First-principles data

InGaZnO₄ (amorphous), Ga atom (bonded to 5 O; 3.65 Å from the defect) at an O vacancy (charge +2; the missing O was bonded to 1 In, 2 Ga and 1 Zn; nearest metals Ga at 2.3 Å, In at 2.4 Å, Ga at 2.5 Å, Ga at 2.8 Å and Zn at 2.9 Å) by HSE06 on r²SCAN geometries (remark: such values missed their lab check; a learned potential made the glass) → ⁷¹Ga QCC (C_Q) -15.8 MHz
c-In₂O₃, vacancy-assisted diffusion of substitutional Y on In sites, path: the lowest for long-range travel, charge -3 by DFT (PBEsol) (remark: not checked against measurements) → migration energy barrier 2.22 eV
regular Hf-O bond near the interface of HfO2 on Si(001), 1.7 Å into the amorphous HfO2 from interface 1, the upper (001) face of Si against HfO2, total charge 0, reaction: among the atoms of Hf-O + H2, a step that breaks Si-O and H-H and forms Si-H, O-Hf and O-H by r²SCAN+rVV10 (remark: one path at one site in one model; a more direct path may be much lower; an end point may not be fully relaxed; more than one step, with one saddle converged; not checked against measurements) → backward barrier 0.95 eV
two-step thermal ALD of Rh on the Rh(111) substrate (A: Rh(Me-amd)(CO)₂, B: CH₃CH(CH₃)OH), doses: 10 Pa for 2 s then 100 Pa for 10 s, with 5 s purges, Me-amd: N,N'-dimethylacetamidinate by a mean-field microkinetic model on r²SCAN+rVV10//rev-vdW-DF2 (worse than guessing on published processes) (remark: this model missed its lab check; the model has no sink for the precursor's carbon, so any that stays limits growth; the slab's lower magnetic state isn't used; no growth of Rh, with solid C favoured; that may be false, as this functional puts deposition too far uphill; not yet steady) → net Rh atom uptake per ALD cycle at 100 °C 0.0067 atoms/nm²
α-cristobalite SiO2(101) with 4.9 single silanols per nm², etch step (*NH)3SiF + H(g) → (*NH)2SiF• + *NH2 (H• breaking the Si-N back bond, from the N side; NH in place of three of the site's O neighbours), 1.63 nm² cell by HSE06-D3(BJ)//r²SCAN+rVV10 with a CCSD(T) cluster correction (remark: this method missed its lab check on barriers; semilocal DFT tends to lower or remove radicals' barriers; the saddle covers only part of the step) → E(TS) − E(adsorbed state) 1.15 eV, transition-state energy vs. reactants at infinite separation 1.19 eV, reverse reaction barrier with an intermediate as the initial state 0.76 eV, effective barrier, defined as the largest rise from any state to a later state 1.19 eV
zinc-blende BP in F-43m, Al on B's site, neutral, 1e20 defects/cm³ by HSE06 (partly with r²SCAN force constants) + T-matrix and Boltzmann transport (remark: the same calculation in r2SCAN missed its lab check) → average defect scattering rate of 1.5 THz phonons from the force-constant difference alone 0.040 ns⁻¹, average defect scattering rate of 2 THz phonons from the force-constant difference alone 0.13 ns⁻¹, average defect scattering rate of 3 THz phonons from the force-constant difference alone 0.72 ns⁻¹, average defect scattering rate of 4 THz phonons from the force-constant difference alone 2.7 ns⁻¹, average defect scattering rate of 6 THz phonons from the force-constant difference alone 42 ns⁻¹, average defect scattering rate of 8 THz phonons from the force-constant difference alone 140 ns⁻¹
Nb(110) with 3.3 Br/nm² on the terrace, etch step *NbBr2 + *Br → NbBr3(g) (the Nb is an adatom, and takes Br from the terrace), 1.23 nm^2 surface supercell by transition-state theory on r²SCAN+rVV10 (remark: not checked against measurements; the products lie above the transition state) → decimal logarithm of the rate constant for surmounting the barrier (s⁻¹) at T = 25 °C 4.2, decimal logarithm of the rate constant for surmounting the barrier (s⁻¹) at T = 250 °C 8.0, decimal logarithm of the rate constant for surmounting the barrier (s⁻¹) at T = 600 °C 10.0
neutral B atom interacting with a neutral Kr atom in vacuum, lowest state found, a positive value means Kr is the positive end of the dipole by scalar-relativistic r²SCAN → electric dipole moment μ(r = 0.125 Å) 0.44 D, electric dipole moment μ(r = 0.15 Å) 0.26 D, electric dipole moment μ(r = 0.2 Å) 0.06 D, electric dipole moment μ(r = 0.25 Å) 0.06 D, electric dipole moment μ(r = 0.3 Å) -0.24 D, electric dipole moment μ(r = 0.35 Å) -1.18 D